Computed values

B12AsP (R3m), neutral missing B atom (VB) (site 3 of 4), 56-site supercell by PBEsol -> net spin moment of the cell 1 μB, largest spin moment on one atom 0.055 μB
Nb3AsP2 (Cm) by r2SCAN -> density of states within about 0.4 eV of the Fermi level 0.230 states/eV per atom
PtIrGeSi (010) surface (P2_1/m), 7.2 Å thick by PBEsol -> work function 4.8 eV
ZrO2 (P42/nmc), (100) surface, 7.2 Å film by LAK -> ionization energy 6.2 eV
ordered ZrGe0.5Si0.5O4 (I-4) by MACE-MPA-0 (machine-learned potential) -> volume 11 Å³/atom
CaF2-type CoSi2 by PBEsol -> formation energy -0.6 eV/atom; vs measured: formation enthalpy -102.9 kJ/mol
NbZr2C2N (P-3m1), Mo-on-Nb substitution (MoNb), 1 of 4 replaced by r2SCAN -> density of states within about 0.4 eV of the Fermi level 0.238 states/eV per atom
hexagonal Y2O3 (0001) surface (P-3m1), 17.4 Å thick by r2SCAN -> surface energy 0.9 J/m2; vs measured: Y2O3 (cubic, Ia-3): mean surface energy 1.66 J/m² (surface enthalpy)
ordered Ba0.5Sr0.5TiO3 (P4mm), neutral missing Ti atom (VTi) (6-fold site), 40-site supercell by PBE (remark: doubtful: the moment doesn't fit the electron count, so bands are partly filled on this k-mesh) -> calculated widest gap near the Fermi level 1.819 eV, calculated gap between filled and empty levels 0.000 eV; vs measured: Ba0.5Sr0.5TiO3 (alloy, Pm-3m): optical gap 3.96 eV (film)
AlGaIn3Y3N8 (C222) by SevenNet-l3i5+D3(BJ) (machine-learned potential) (remark: doubtful: the cell and its end members may not have kept one structure) -> energy of mixing from Y3In4AlN8 and Y3Ga4AlN8 in the C222 structure 21.21 meV/atom
In3GaAl2Sb6 (P3m1), neutral In-on-Sb antisite (next to 4 Al), 36-atom cell, from the pure elements by PBEsol (remark: doubtful) -> formation energy 1.8 eV
Ni3Al2Be (P-3m1) by SevenNet-0 (machine-learned potential) -> volume 11 Å³/atom
orthorhombic PtGe (010) surface, 3.7 Å thick by PBE -> mean distance to the nearest neighbour 2.561 Å, distance between the film's outermost nuclei 2.866 Å, shortest distance between two atoms 2.561 Å
Ir2P (Fm-3m), (111) surface, 9.7 Å film by LDA -> work function 5.3 eV
ordered InSe0.5S0.5 (R3m), two-dimensional structure, N = 4 layers by PBE+D3(BJ) (remark: doubtful) -> electron affinity 5.2 eV
GaInNAs (P3m1), neutral missing As atom (VAs), 36-site supercell by PBEsol -> density of states within about 0.4 eV of the Fermi level 0.107 states/eV per atom
Al5ScN6 (R3), neutral missing Al atom (VAl) (site 2 of 3), supercell size: 24 atoms, reference: pure elements by PET-OMat-S (machine-learned potential) -> formation energy 9.0 eV
GaBSb2 (R3m), (11-20) surface, 6.1 Å film by PBE -> surface energy 0.3 J/m2
AlBiO3 (R-3), (11-20) surface, 5.0 Å film by PBE+D3(BJ) -> electron affinity 3.3 eV
Cs2HI (P4/mbm) by PBE -> density 3.662 g/cm³, mean distance to the nearest neighbour 3.316 Å, lattice constant a 9.021 Å, lattice constant c 4.388 Å, mean distance from H to its 4 nearest neighbours 3.087 Å
Cd3SeTe2 (100) surface (Imm2), 6.8 Å thick by HSE06@PBE -> calculated smallest direct gap 2.242 eV
ordered MgBr1.5Cl0.5 (Cm) by PBE+D3(BJ) -> static dielectric constant 6
Rb2MgCaF6 (Fm-3m) by PBE+D3 -> formation energy -3.6 eV/atom
TaW4Nb2 (Fmm2) by PBE -> lattice constant a 3.222 Å, lattice constant b 4.581 Å, lattice constant c 32.03 Å, density 15.48 g/cm³, mean distance to the nearest neighbour 2.757 Å, mean distance from Ta to its 14 nearest neighbours 3.015 Å
L10 NiCu (P4/mmm), (110) surface, 10.6 Å film by BLYP -> work function 4.4 eV
Ga4Te2SeS (Cm) by r²SCAN+D3(BJ) -> formation energy -0.5 eV/atom
w-AlN (10-10) surface, 10.8 Å thick by SCAN (remark: doubtful: it includes the strain energy of another functional's geometry) -> surface energy 2.4 J/m2
TiGeO4 (P21/c) by optB88-vdW -> calculated smallest direct gap 1.490 eV
Sn2GeSeTe2 (11-20) surface (P3m1), 4.3 Å thick by PBE -> electron affinity 3.8 eV
PbCdLa3Ca3 (R-3m) by PBEsol -> volume 31 Å³/atom
CdCoIrSi (110) surface (P4mm), 6.0 Å thick by optB88-vdW -> density of states within about 0.2 eV of the Fermi level 0.868 states/eV per atom, spin polarisation near the Fermi level -28.16 %, largest spin moment on one atom 0.641 μB
AgInTe2 (R-3m), (11-20) surface, 4.2 Å film by r2SCAN -> ionization energy 5.6 eV